Task: estimate the B3LYP-D4/C-PCM result for the cleavage of the Si–O bond by aqueous F⁻ in the Si(OSiH3)2F-OSiH3 cluster model of SiO2 (3 further explicit waters, etchant at 1 mol/L, associative path) (remark: this method missed its lab check; rough, as its top isn't a saddle).
Answer: ΔG at 25 °C from the lower to the upper of the two points defining the ωB97M-V barrier 90.5 kJ mol⁻¹

Task: estimate the r²SCAN on r²SCAN+rVV10 geometries result for Te-doped 2H-WSe2 (P63/mmc, 6.25% of Se sites substituted, 2.0×10²¹ cm⁻³) (bulk layered crystal, periodic array of neutral dopants, at the undoped r2SCAN+rVV10 lattice, no spin-orbit coupling) (remark: not checked against measurements).
Answer: number of free carriers each dopant contributes to the host bands 0.00

Task: estimate the PBEsol result for the band of the O-H stretch of weakly hydrogen-bonded OH bonded to Si (one mode per cell) at the reacting site before the step O-H* + (O)2MoCl3* → (O)3MoCl2* + HCl (earlier: MoCl5 binds at O-H and loses Cl as HCl, then the grafted group loses Cl as HCl to another O-H) on a-SiO2 (4.1 OH/nm²) (1.5 nm² cell) (remark: such values missed their lab check in r2SCAN+rVV10; one small patch, and a learned potential made the glass).
Answer: band position (harmonic approximation) 3438 cm-1

Q: What does HSE06 give for migration of the nitrogen interstitial in calcium fluoride (Fm-3m, no. 225) (path: the lowest for long-range travel, charge -1) (remark: not checked against measurements)?
A: The migration barrier Em is 0.52 eV.

Q: What does rev-vdW-DF2 with spin-orbit coupling give for monolayer ZrS2 on a polar monolayer of CuInP2Se6 (√3×√3 on 1×1 cells, rotated by 30°, the polar layer strained to fit, as the polar layer's dipole switches from away from ZrS2 to toward it) (remark: not checked against measurements; rough, as the gap is nearly or fully closed)?
A: The change in valence band alignment (VBM of ZrS2 referenced to the polar layer's VBM) is -0.256 eV, the ΔCBO (ZrS2 CBM − polar-layer CBM) is -0.272 eV and the change in the atom-averaged electrostatic potential difference V(ZrS2) − V(polar layer) is 0.266 V.

Task: estimate the r²SCAN+rVV10//rev-vdW-DF2 result for the dissociation of adsorbed SiHCl into adsorbed SiH and Cl on the Si/Ti-terminated Ti5Si3(0001) surface (remark: not checked against measurements; run without spin, with rev-vdW-DF2's change with spin added; the program warned about an electronic state).
Answer: reaction energy with each species adsorbed separately -1.14 eV

Q: What does LAK on r²SCAN geometries give for an O atom (bonded to 2 Ga and 1 Zn; 3.24 Å from the defect) at an O vacancy (charge 0; the missing O was bonded to 2 Ga and 1 Zn; nearest metals Ga at 1.4 Å, Ga at 1.5 Å, Zn at 2.1 Å, Zn at 3.1 Å and Ga at 3.1 Å) in amorphous gallium zinc oxide with an atomic Ga:Zn ratio of 2:1 (remark: such values missed their lab check; a learned potential made the glass)?
A: The ¹⁷O quadrupolar coupling constant C_Q is 4.85 MHz.

Q: What does transition-state theory on r²SCAN+rVV10 give for an isolated In adatom on Ir(111) (remark: this method missed its lab check on barriers; only a scale, as the barrier is under 3 kT)?
A: The surface-diffusion hop rate per path, lowest-barrier direction, 25 °C is 9.4e+10 s⁻¹, the surface-diffusion hop rate per path, lowest-barrier direction, 100 °C is 1.6e+11 s⁻¹, the surface-diffusion hop rate per path, lowest-barrier direction, 250 °C is 2.7e+11 s⁻¹ and the surface-diffusion hop rate per path, lowest-barrier direction, 400 °C is 3.8e+11 s⁻¹.

Task: estimate the r²SCAN on r²SCAN+rVV10 geometries result for a Si atom (in SiH3; bonded to 3 H, and to N of the surface) of the adsorbed product of the step SiH3(NSi2H6) → SiH3* + NSi2H6* on bare (100) face of TiN (coverage 0.86 per nm²) (remark: the program warned about the relaxation's electronic state; the product may have lower forms).
Answer: atoms-in-molecules (AIM) charge on Si in the ground state 2.71 e, final-state Bader charge of Si, including the core-hole charge 1.88 e and adsorbate's uptake of Bader electrons in response to core ionisation (overstates the charge transfer) 0.81

Q: What does r²SCAN on HSE06 geometries give for the (La_Hf–Ta_Hf) defect complex in HZO (Pc, no. 7) (polar orthorhombic phase, Hf and Zr in alternate (001) planes, charge +1, spin 1/2, about C1 symmetry, nucleus: O with 1 O at 2.08 Å, 1 Hf at 2.10 Å, 1 Zr at 2.10 Å and 1 La at 2.32 Å, with the most spin) (remark: a lower, rearranged state exists)?
A: The e²qQ/h for ¹⁷O is -7.97 MHz and the spin-up minus spin-down electron count in the atom's Voronoi cell is 0.486 electrons.

Task: estimate the rev-vdW-DF2 result for interstitial N at the coincidence interface of B20 CoSi(001) with two sheets of graphene (one solute atom per 0.77 nm², matched at 4:15 surface cells, rotated by 15°, graphene strained by 0.8% and -3%) (remark: not checked against measurements; an idealized interface, with no sites tried inside the graphene; the interface was relaxed in a higher electronic state).
Answer: segregation energy of the most favorable segregation site, with respect to an interstitial site in bulk CoSi (negative for binding) -2.52 eV

Q: What does LAK on r²SCAN geometries give for P63mc GaN containing 2.7×10²¹ cm⁻³ of Al_Ga substitutional defects (6.25% of Ga sites) (periodic array of neutral dopants, at the undoped r2SCAN lattice, no spin-orbit coupling) (remark: not checked against measurements)?
A: The number of free carriers each dopant contributes to the host bands is 0.00.